Computed values

* H-terminated Si$_{0.5}$Ge$_{0.5}$(100)-(2×1) (one H per dimer atom), C atom (in C4H12HfO4; bonded to 3 H and O; C-O 1.46 Å) of reacted Hf(OMe)4 (inserted into a surface Ge-Si bond), 0.82 nm⁻² coverage: r2SCAN ΔSCF on r2SCAN+rVV10 geometries (remark: not checked against measurements; one random arrangement of the alloy; other products may be lower; less sure, as electrons probably drifted into a level that the hole pulls down) binding-energy shift of the C 1s photoemission line relative to C attached to 3 H and one O in gaseous tetramethoxyhafnium -0.44 eV, final-state (screening) part of the C 1s shift (relative to C bonded to 3 H and O in gaseous Hf(OMe)4) -1.70 eV